Al8P7As (space group Cm) by PBE => hole mass (harmonic mean over directions) 0.329 m_e, shear modulus (Hill average) 46.24 GPa, Young's modulus (Hill average) 116.5 GPa, Poisson's ratio (Hill average) 0.260, Vickers hardness (empirical estimate) 6.982 GPa